Calculated properties

Task: estimate the r²SCAN result for a neutral missing In atom (site 1 of 3) in In3Al3P4As2 [P3m1] (36-atom supercell).
Answer: mean outward relaxation of the nearest neighbours around the defect -0.263 Å and largest host-atom relaxation distance 0.265 Å

Q: What does r²SCAN give for In substituting for Zn (site 2 of 3) in Y6Zn5Sn [C2/m] (1 in 10)?
A: The substitution energy E_sub is -0.5 eV.